DFT results

Compound & Theory & Elastic stiffness C11 [GPa] & Elastic stiffness C12 [GPa] & Elastic stiffness C44 [GPa] \\
\hline
B1 ScSe & r²SCAN & 211 & 27.2 & 26.2 \\